Simulation summary

With r²SCAN+rVV10, we obtain for a surface Al atom (bonded to 3 O, and to N of the adsorbate; 0.3 Å above the adsorbate-free surface's top heavy atom; one of 2 alike) beside intact adsorbed Ta(NtBu)(NEt2)3 on bare α-Al2O3(0001) (coverage 0.73 per nm²) (remark: partly dissociated, with a bond stretched by over 18%) a smallest bonded Al–O distance of 1.72 angstrom, a largest bond length d(Al–O) of 1.74 angstrom and an Al–N bond length to the adsorbate of 1.90 angstrom.